{"compound": "Cu5Au", "space_group": "Cmmm", "system": "197Au Mössbauer spectrum", "method": "r²SCAN", "nuclear quadrupole splitting of Au [mm/s]": -0.07}
{"compound": "tetragonal ordered BaHf0.5Ti0.5O3", "space_group": "P4mm, tetragonal", "system": "point defect Nb_Ti", "method": "DD-RSH-CAM", "remark": "further charges may be stable", "donor level (+/0) below E_c [eV]": 1.13}
{"compound": "BaAu4Bi", "space_group": "F-43m", "method": "r²SCAN", "zz component of the Au electric-field-gradient tensor in its principal axis system [×10²¹ V/m²]": -21.6, "Au quadrupolar asymmetry parameter η_Q": 0.00, "magnitude of C_Q(Au) [MHz]": 285, "highest Au NQR frequency [MHz]": 143}
{"compound": "La2Nb2Ge2N", "space_group": "I4/mmm", "method": "r²SCAN", "shortest Nb–N bond length [Å]": 2.13, "shortest La–N bond length [Å]": 2.75, "shortest Nb–Ge bond length [Å]": 2.86}